Computed values

trigonal InAl$_{3}$N$_{4}$ (P3m1); AM05; calculated direct band gap: 1.327 eV
monoclinic MgZnO$_{2}$ (Cm); HSE06@PBE; calculated energy band gap: 3.63 eV [experiment: Mg0.5Zn0.5O (alloy): band gap = 4.5 eV (film)]